Calculated properties

L10 CoNi in P4/mmm, no. 123 ((1,1) superlattice) was studied in LDA, where its DOS within ~0.4 eV of E_F equals 1.204 states/eV per atom, its spin polarization ratio near the Fermi energy equals -62.28 %, its highest spin moment of any atom equals 1.593 Bohr magnetons, its magnetocrystalline anisotropy K per atom (K > 0 for an easy axis) equals 0.077 meV atom⁻¹, its K_MCA (> 0 for an easy axis) equals 1.219 MJ/m³ and its orbital moment of the most magnetic element equals 0.090 Bohr magnetons. Experiment gives Co0.5Ni0.5 (alloy, Fm-3m) a magnetic anisotropy constant of -0.0108 MJ/m³ (293 K, K1; composition in %). Experiment gives CoNi (Fm-3m) an ordered moment of 1.8 μB (for Co, neutron diffraction).
Sc6SiGeS4 in Pmmm (1 + 1 superlattice) was studied in HSE06, where its DOS within ~0.4 eV of E_F equals 0.247 states/eV per atom.
LaPt4 in I4/mmm was studied in HSE06, where its DOS within ~0.4 eV of E_F equals 0.805 states/eV per atom.
tetragonal CrNi₃ in P4/mmm, no. 123 was studied in r²SCAN, where its DOS within ~0.4 eV of E_F equals 1.414 states/eV per atom.
Within LDA, Fe2CoAl2Ga2 in Fmmm (1 + 1 superlattice) (remark: doubtful: the average over energy may be far from the value at the Fermi level itself, and can even change the other way) is found to have a DOS within ~0.4 eV of E_F of 0.659 states/eV per atom.
Within PBEsol, monoclinic TaWRh₄Ni₂ in Cm, no. 8 ((2,2) superlattice) is found to have a DOS within ~0.4 eV of E_F of 0.646 states/eV per atom.
Nb6GeSb in Pm-3 (1 + 1 superlattice) was studied in vdW-DF-cx, where its DOS within ~0.4 eV of E_F equals 1.036 states/eV per atom.
hexagonal NbMo₂Co₃ in P6̄m2, no. 187 was studied in SOGGA11, where its DOS within ~0.4 eV of E_F equals 1.204 states/eV per atom, its spin polarization ratio near the Fermi energy equals -8.14 % and its highest spin moment of any atom equals 0.504 Bohr magnetons.
hexagonal Ba₄Pt₂AuZn in P6̄m2, no. 187 was studied in BLYP, where its DOS within ~0.4 eV of E_F equals 0.632 states/eV per atom.
Within HSE06, YSiGe in P6/mmm (3 + 3 superlattice) (remark: doubtful) is found to have a DOS within ~0.4 eV of E_F of 0.462 states/eV per atom.
Within SCAN+rVV10, monoclinic InBi in P2₁/m, no. 11 ((4,4) superlattice) (remark: doubtful) is found to have a DOS within ~0.4 eV of E_F of 0.395 states/eV per atom.
Within PBEsol, cubic V₆GaIr in F4₁32, no. 210 ((2,2) superlattice) is found to have a DOS within ~0.4 eV of E_F of 1.040 states/eV per atom.